Calculated properties

- 2H-MoSe2 (P63/mmc) with 6.25% of the Se atoms replaced by Sb (2.0×10²¹ cm⁻³), bulk layered host at its undoped r2SCAN+rVV10 lattice constants, regularly spaced neutral dopants, without spin-orbit effects: r²SCAN on r²SCAN+rVV10 geometries (remark: not checked against measurements) energy of the conduction-band valley on the K→H line at 0.25 of its length relative to the CB minimum, undoped host 0.179 eV, Δ energy of the conduction valley 0.25 of the way from K to H above the CBM, doped vs. undoped 0.067 eV, E_v − E_v,K (undoped host) 0.323 eV